First-principles data

r2SCAN+rVV10 run on a-HfO2 (6.7 OH/nm²), reaction O-H* + HfCp(NMe2)3 → O-Hf(C5H5)(NMe2)2* + HNMe2 (HfCp(NMe2)3 = (cyclopentadienyl)tris(dimethylamido)hafnium) at a full inhibitor layer of methanesulfonic acid (bound by MeSO3H + OH* → CH3SO3* + H2O; 4.2 per nm²), less one molecule per cell,, in-plane cell area 1.19 nm² (remark: a spectator ligand has slipped on or left its metal; an unconfirmed saddle; one patch of a glass that a learned potential made; the reference layer relaxed to a lower form) finished: H–N distance between the reacting atoms in the transition state = 1.03 Å, Hf–O distance between the reacting atoms in the transition state = 2.55 Å, O–H distance between the reacting atoms in the transition state = 1.73 Å, Hf–N distance between the reacting atoms in the transition state = 2.34 Å